Computed values

crystal & space group & functional & result \\
\hline
Rh₄Sn₃P & Pm & r2SCAN meta-GGA & reflectance (450 nm) 46 %; reflectance (550 nm) 51 %; reflectance (633 nm) 52 %; reflectance (650 nm) 52 % \\
LiCaAs & Pnma & r2SCAN meta-GGA & bulk over shear modulus 1.25; longitudinal sound speed 5.35 km/s; transverse sound speed 3.33 km/s; mean sound speed 3.67 km/s; Debye temperature 399 K; minimum lattice thermal conductivity 0.89 W/(m K) \\
C6H28As4N2O20Zn4 & P-1 & r2SCAN+rVV10 & electrons per atom (filled shells, O 2p) 5.1; band centre from the valence band top (filled shells, O 2p) -2.84 eV \\
C₁₀H₁₀F₆N₂Ti & Ibam & r2SCAN+rVV10 & electron density of states mass 9.9 m_e; effective density of conduction states at 300 K 7.8e+20 per cm³; distance to the next conduction band 0.00 eV; hole mass 31 m_e; hole density of states mass 27 m_e; effective density of valence states at 300 K 3.5e+21 per cm³ \\
Sr₃In₂As₄ & C2/m & r2SCAN+rVV10 shifted to the HSE06 gap & refractive index at 589 nm (along b) 3.40; refractive index at 589 nm (perpendicular to the bc plane) 3.41; refractive index at 589 nm (along c) 3.93 \\
VMoB & Pnma & r2SCAN meta-GGA & mean Bader charge (V) 0.88 e; mean Bader charge (Mo) 0.44 e; mean Bader charge (B) -1.32 e \\
Ag₂Al₂TeS₃ & C2 & r2SCAN meta-GGA & elastic constant (C46) -2.8 GPa \\
KIn2Br3 & I4/mmm & r2SCAN+rVV10 & mean Bader basin volume (K) 21.7 Å³; mean Bader basin volume (In) 31.8 Å³; mean Bader basin volume (Br) 41.8 Å³ \\